BSe, two-dimensional structure, bilayer, 180° twist, Se on top of B by r2SCAN+rVV10 -> binding energy of the two layers 0.266 J/m²
Ag$_{2}$BrI, two-dimensional structure, 2L, θ = 180°, I-over-hollow registry by LDA -> binding energy of the two layers 0.169 J/m²